Relaxed structures from a DFT study of the gas-phase oxidative addition Rh(Me-amd)(CO)2 + H2S → RhH(Me-amd)(SH)(CO)2; Me-amd: N,N'-dimethylacetamidinate

They can include metastable forms and fragments. Learned potentials proposed many of the starting structures.

A free molecule (6 C, 11 H, 2 N, 2 O, 1 Rh and 1 S atoms, singlet), relaxed in ωB97X-D3(BJ):
23
pbc="F F F"
Rh 1.572 0.008 -0.049
C -0.803 -2.239 -0.896
H -1.756 -2.613 -0.484
H -0.977 -1.928 -1.942
H -0.099 -3.085 -0.912
N -0.244 -1.171 -0.103
C -0.928 -0.154 0.38
C -2.418 0.014 0.318
H -2.666 0.678 -0.526
H -2.799 0.477 1.239
H -2.928 -0.946 0.166
N -0.104 0.768 0.882
C -0.474 2.143 1.117
H 0.271 2.611 1.778
H -1.456 2.221 1.611
H -0.507 2.72 0.175
C 2.933 -0.765 -1.131
O 3.737 -1.191 -1.809
C 2.14 -0.643 1.677
O 2.448 -0.981 2.714
H 2.544 1.211 0.116
S 0.8 0.954 -2.06
H 1.714 1.913 -2.262
